| crystal | space group | case | functional | remark | result |
|---|---|---|---|---|---|
| Zn(C2H5)/Ru(0001) | - | - | optB88-vdW//rev-vdW-DF2 | the same calculation in rev-vdW-DF2 missed its lab check | E_form (ref. Zn(s), CH4(g), H2(g)) 0.58 eV |
| amorphous SiO2 with 4.1 OH/nm² | - | reaction O-H* + MoO2Cl2 → O-MoO2Cl* + HCl at a full inhibitor layer of (diethylamino)trimethylsilane (bound by SiMe3(NEt2) + H* → SiC3H9* + C4H11N; 2.8 per nm²), less one molecule per cell,, 1.45 nm² cell | optB88-vdW//r²SCAN+rVV10 | not checked against measurements; one patch of a glass that a learned potential made; the slab has a lower form | ETS relative to the separated reactants 0.14 eV; ΔE‡ (from the adsorbed state) 0.76 eV; ΔE_rxn (separated reactants → adsorbed products) -0.41 eV; reaction energy to the fully separated products, referenced to the separated reactants 0.04 eV |
| Si(100)-(2×1):NH2,H with one NH2 and one H per dimer and the NH2 groups aligned along one side of the row | - | reaction N-H* + MoO2Cl2 → N-MoO2Cl* + HCl (first ligand exchange), 1.18 nm² cell | r²SCAN+rVV10 | - | product-state bond length of the newly formed Mo–N bond 1.91 Å |
| amorphous InGaZnO4 quenched at 3 K/ps | - | O atom (bonded to 4 In and 1 Zn; 2.68 Å from the defect) at an O vacancy holding one H (charge -1; as H on metal; the missing O was bonded to 2 In and 1 Ga; nearest metals Ga at 1.7 Å, In at 1.8 Å, In at 2.2 Å, Ga at 3.3 Å and Zn at 3.5 Å) | DFT-r2SCAN | such values missed their lab check; a learned potential made the glass; it may ionize in a larger cell; metals trap two of the electrons, and in HSE06 such forms are almost never as stable as charge +1 | ¹⁷O NMR quadrupolar coupling parameter C_Q -2.33 MHz; η (EFG) 0.78 |
| bare Mo(110) surface | - | reaction MeSH → CH3S* + H* (by C-H scission; MeSH = methanethiol), 1.12 nm² cell | RPBE//r²SCAN+rVV10 | not checked against measurements | reaction energy before product desorption, relative to the separated reactants, with the surface annealed -1.01 eV |
| Au4Ca3 | R-3, No. 148 | - | DFT-r2SCAN | - | a-axis length of the hexagonal cell 13.780 Å; c (hexagonal axes) 5.918 Å |
| the gas-phase ion-pair formation e⁻ + AsH2(NMe2) → AsH2⁻ + NMe2⁺ + e⁻ | - | - | ωB97M-V//ωB97X-D3(BJ) | not checked against measurements; a ground state's spin is unsure; the ion is taken intact, though it has a lower isomer | thermochemical reaction threshold ΔE(0 K) 9.88 eV |
| the reaction Al(CH3)2BrCl* → Al(CH3)BrCl* + CH3* on Al/Sc-terminated Al3Sc(111) | - | - | optB88-vdW//rev-vdW-DF2 | this method puts whole depositions too far uphill | ΔE of reaction with adsorbates at infinite separation -0.27 eV |
| amorphous HfO2 with 6.7 OH per nm² | - | reaction Hf(MeCp)2Me(OMe) → Hf(MeCp)2(OMe)* + Me* (Hf(MeCp)2Me(OMe) = methoxo(methyl)bis(methylcyclopentadienyl)hafnium), 1.19 nm² cell | optB88-vdW//r²SCAN+rVV10 | not checked against measurements; one patch of a glass that a learned potential made; other bonds change too | ΔE_rxn (separated reactants → adsorbed products) -1.02 eV |
| bare W(110) surface | - | tetrakis(dimethylamido)hafnium adsorbed on a full inhibitor layer of aniline (bound by aniline → C6H6N* + ½ H2; 2.0 per nm²), 1.48 nm² cell | r²SCAN+rVV10 | its electronic state is in doubt | shortest distance from the molecule's H to the surface's W 2.43 Å; Hf height of the precursor above the pristine layer's top heavy atom 3.2 Å; total Bader charge of the adsorbed molecule -0.02 e |
| amorphous Al2O3 with 7.2 OH/nm² | - | reaction [C6H6N]* + Mo(CO)6 → [C6H6N]Mo(CO)5* + CO at a full inhibitor layer of aniline (bound by aniline + OH* → C6H6N* + H2O; 4.5 per nm²), 1.11 nm² cell, gas at 10 Pa | transition-state theory on ωB97M-V//r²SCAN+rVV10 | not checked against measurements; from a constrained structure, not a true saddle; one patch of a glass that a learned potential made; the final products' energy is unknown; the slab has a lower form; with estimated vibrations | log10 of net reaction events per site per second at 150 °C, disregarding competing reactions -70.6; log10 of net reaction events per site per second at 250 °C, disregarding competing reactions -57.2; log10 of net reaction events per site per second at 350 °C, disregarding competing reactions -48.0 |
| InPd2La2 | P4/mbm, No. 127 | r2SCAN structure | r²SCAN + SOC | - | areal ballistic conductance for transport normal to the (001) plane 0.389 ×10¹⁵ S/m²; areal ballistic conductance for transport normal to the (100) plane 0.381 ×10¹⁵ S/m²; areal ballistic conductance for transport normal to the (110) plane 0.385 ×10¹⁵ S/m²; areal ballistic conductance for transport normal to the (101) plane 0.408 ×10¹⁵ S/m²; areal ballistic conductance for transport normal to the (111) plane 0.416 ×10¹⁵ S/m² |
| ordered Ga0.125Al0.875N | Cm, No. 8 | Sb_Al defect, an ordered alloy, on the 4b site with 4 N neighbours at a mean 1.89 Å | r²SCAN with HSE06 band edges | an unsure finite-size correction | ZPL position for hole capture by a center of charge +1 3.04 eV; relaxation energy E_rel (hole capture, initial charge +1) 0.97 eV; average phonon energy ⟨ħω⟩ for hole trapping at a defect of charge +1 75 meV; lower limit on the Huang–Rhys factor for hole capture by a center of charge +1 12.9; ΔEb (classical, nonradiative hole capture, q = +1) 1.11 eV; FWHM at 300 K of the luminescence from hole capture by a centre of charge +1 0.67 eV |
| wurtzite AlN | P63mc | Be on Al's site next to a vacancy of Al, net spin 0 μB at charge 0 and 1 μB at charge -1 | DD-r²SCAN | the spin is unsure; may be a broken-symmetry spin state; from an extrapolated curve; such barriers missed their lab check, and real ones can be far lower | ΔEb for hole capture, q = -1 (classical, from potential energy curves along the configuration coordinate) 0.55 eV |
| LaNi2In | Pmma | r2SCAN structure, axes b < a < c | r²SCAN + Boltzmann transport with a constant mean free path | this method missed its lab check; the bands' parts of the mean Hall coefficient nearly cancel, so unequal scattering could change even its sign | normal Hall coefficient at 295 K (low field along a, negative for n-type conduction) 1.37 ×10⁻¹⁰ m³/C; ordinary Hall effect (OHE) coefficient in a weak b-axis magnetic field at 295 K (negative for electrons) -2.43 ×10⁻¹⁰ m³/C; low-field ordinary Hall coeff. (295 K, B ∥ c, n-type negative) -0.403 ×10⁻¹⁰ m³/C; ordinary RH at 295 K (low-field limit, directional average, negative if electron-like) -0.487 ×10⁻¹⁰ m³/C |
| MeSO3H adsorbed on β-Si3N4(0001) with 6.0 NH2 and 6.0 NH per nm² | - | coverage 0.67 per nm², reacted: split into CH3SO3 (unbound) and H (on N), 1 O-H bond opened | rev-vdW-DF2//r²SCAN+rVV10 | not checked against measurements; other products may be lower | reaction energy for chemisorption from the gas, with reaction at the surface (negative = exothermic) -1.44 eV |